{"formula": "Ti2CN", "sg": "I4_1/amd", "case": "Ir_{i} migration, chemically ordered alloy", "xc": "r2SCAN", "iridium Bader net charge in the minimum-energy state [e]": -0.10, "magnetic moment of Ir in the lowest-energy state [μB]": 0, "ΔV_rel (ground state) [Å³]": 27.0, "shortest Ir-N distance in the lowest-energy state [Å]": 1.94, "shortest Ir-C distance in the lowest-energy state [Å]": 1.94, "shortest Ir-Ti distance in the lowest-energy state [Å]": 2.11}
{"formula": "niobium disilicide", "sg": "P6_222", "case": "vacancy-assisted iridium migration, replacing silicon, with a silicon-site vacancy as its partner", "xc": "r2SCAN", "Bader charge on Ir at the saddle point [e]": -1.39, "magnetic moment of Ir at the transition state [μB]": 0, "relaxation volume at the saddle point [Å³]": 4.2, "shortest Ir-Si interatomic distance at the saddle point [Å]": 2.45, "shortest Ir-Nb interatomic distance at the saddle point [Å]": 2.66}
{"formula": "extra Ir atom in organosilicate glass (SiCOH), CH2 bridge fraction 25%", "case": "q = +1, cell-to-cell mean", "xc": "r2SCAN", "remark": "the glass is a bond-switching model", "Bader net charge q_B of Ir at the initial site of the migration path [e]": -0.57, "total magnetization at the starting point of the migration path [μB]": 0.0, "d_NN(Ir) in the initial state of migration [Å]": 1.73, "strain energy of the amorphous host at the initial state of the hop [eV]": 7.48}
{"formula": "additional iridium atom in the amorphous Hf2Si2O5N2 matrix", "case": "total cell charge -1, mean over cells of the lowest-energy site", "xc": "r2SCAN", "remark": "a learned potential made the glass", "net Bader charge of Ir [e]": -0.47, "total magnetic moment [μB]": 0.0}
{"formula": "molybdenum monocarbide", "sg": "P-6m2", "case": "vacancy-assisted iridium migration, replacing molybdenum, with a molybdenum-site vacancy as its partner", "xc": "r2SCAN", "Bader charge on Ir at the saddle point [e]": 0.37, "magnetic moment of Ir at the transition state [μB]": 0.01, "relaxation volume at the saddle point [Å³]": 1.2, "shortest Ir-C interatomic distance at the saddle point [Å]": 2.10}
{"formula": "additional iridium atom in the amorphous Sc2O3 matrix", "case": "total cell charge -1, mean over cells of the lowest-energy site", "xc": "r2SCAN", "remark": "a learned potential made the glass", "net Bader charge of Ir [e]": -0.48, "total magnetic moment [μB]": 0.0}
{"formula": "added iridium atom in amorphous SiO2 of normal density made by bond switching", "case": "total cell charge +3, mean over cells of the lowest-energy site", "xc": "r2SCAN", "remark": "the glass is a bond-switching model", "net Bader charge of Ir [e]": 1.48, "total magnetic moment [μB]": 1}
{"formula": "bare Ir(111) slab", "case": "surface Ir atom (bonded to 9 Ir, and to Si of the adsorbate; 0.1 Å above the adsorbate-free surface's top heavy atom) beside intact adsorbed SiBr4, θ = 0.98 nm⁻²", "xc": "r2SCAN on r2SCAN+rVV10 geometries", "remark": "at best metastable, as a reacted form is lower", "ground-state partial charge on Ir from Bader analysis [e]": -0.35, "Bader charge of Ir with the core hole (hole charge included) [e]": -0.49}
{"formula": "an extra Ir atom in organosilicate glass (SiCOH) with one methyl group to each Si", "case": "charge +2, mean over cells' lowest sites", "xc": "r2SCAN", "remark": "the glass is a bond-switching model", "net Bader charge of Ir [e]": 0.72, "total magnetic moment [μB]": 1}
{"formula": "single Ir atom inserted into an amorphous SiCN:H network with 21 at.% H", "case": "total cell charge +3, mean over cells of the lowest-energy site", "xc": "r2SCAN", "remark": "the glass is a bond-switching model; the guest binds to a flaw of the glass in some cells", "net Bader charge of Ir [e]": -0.59, "total magnetic moment [μB]": 0.0}
{"formula": "additional iridium atom in the amorphous WO3 matrix", "case": "total cell charge +1, mean over cells of the lowest-energy site", "xc": "r2SCAN", "remark": "a learned potential made the glass; charge or spin leaves the guest in some cells; an electronic state is unsure", "net Bader charge of Ir [e]": 1.43, "total magnetic moment [μB]": 0.0}
{"formula": "Ni2Si", "sg": "Pnma", "case": "Ir migration by the interstitial mechanism, axes b < a < c", "xc": "r2SCAN", "Bader charge on Ir at the saddle point [e]": -1.51, "magnetic moment of Ir at the transition state [μB]": 0, "relaxation volume at the saddle point [Å³]": 26.4, "shortest Ir-Si interatomic distance at the saddle point [Å]": 2.19, "shortest Ir-Ni interatomic distance at the saddle point [Å]": 2.28}
{"formula": "cobalt disilicide", "sg": "Fm-3m", "case": "iridium substituting for cobalt (Ir_{Co})", "xc": "r2SCAN", "Ir Bader charge [e]": -2.63, "magnetic moment on the Ir atom [μB]": 0, "V_rel [Å³]": 8.0, "shortest iridium-silicon distance [Å]": 2.43}
{"formula": "Al3Ir", "sg": "P6_3/mmc", "case": "Na3As prototype", "xc": "r2SCAN", "net Bader charge of Ir on the site with 11 Al nearest neighbors [e]": -5.70, "Bader charge of Al on the site beside 4 Ir and 7 Al [e]": 1.89, "Bader charge of Al on the site beside 3 Ir and 6 Al [e]": 1.93}